KY₂AgO₅ [P4/mbm, tetragonal] was studied in r2SCAN, where its volume equals 13.8 Å³/atom.
IrMo2O6 [P42/mnm] was studied in r2SCAN, where its volume equals 10.9 Å³/atom.
LiTa₂Se₄ [Pmma, orthorhombic] was studied in r2SCAN, where its bulk modulus equals 55 GPa.
TmAgSe₂ [Pnma, orthorhombic] was studied in an optimally tuned hybrid (remark: 4f levels left out), where its computed band gap equals 3.24 eV.
KSr₂YPtZn₃ [P6̄m2, hexagonal] was studied in r2SCAN+rVV10, where its elongation of the equilibrium shape equals 1, its flatness of the equilibrium shape equals 2.88, its share of the equilibrium shape on its main form of face equals 57 %, its mean surface energy of the equilibrium shape equals 0.46 J/m², its formation energy of a 5 nm particle equals -0.293 eV per atom and its sphericity of the equilibrium shape equals 0.77.
Within HSE06, Gd16ScAl15O47 [P1] is found to have a computed band gap of 2.93 eV.
Within r2SCAN, Ba₂Pd₃Ag₈Cd₆ [R3̄m, rhombohedral] is found to have a formation energy of -0.26 eV/atom.
Within r2SCAN, Zr₆Fe₉Al₂Si [P6₃/mcm, hexagonal] is found to have a density of 6.93 g/cm³, an energy above competing phases of 3 meV/atom, a cohesive energy of 5.24 eV/atom and a states at Fermi level of 0.60 per eV per atom.